DFT results

gamma-sodium metaaluminate by r²SCAN+rVV10 => net moment 0.00 μB per atom